Calculated properties

MACE-MPA-0 (machine-learned potential) predicts that La₂Y₂Lu₂O₉ (space group P3m1, No. 156) has a lowest zone-centre optic mode frequency (negative when imaginary) of 42.25 cm^-1.